DFT results

Q: What does DFT (r2SCAN) give for monoclinic Ge4 Y3 Zn2 (C2/m, no. 12)?
A: The electric field gradient (EFG) Vzz at zinc nuclei is 3.35 ×10²¹ V/m², the η of the EFG at Zn is 0.59, the magnitude of CQ(Zn) is 9.87 MHz and the maximum zinc nuclear quadrupole resonance (NQR) frequency is 2.79 MHz.

Task: estimate the DFT (r2SCAN) result for tetragonal Ce1 O12 Ta4 (I4/mmm, no. 139).
Answer: electric field gradient (EFG) Vzz at cerium nuclei -5.50 ×10²¹ V/m², η of the EFG at Ce 0.00, electric field gradient (EFG) Vzz at tantalum nuclei -27.2 ×10²¹ V/m², η of the EFG at Ta 0.76, magnitude of CQ(Ta) 2082 MHz and maximum tantalum nuclear quadrupole resonance (NQR) frequency 419 MHz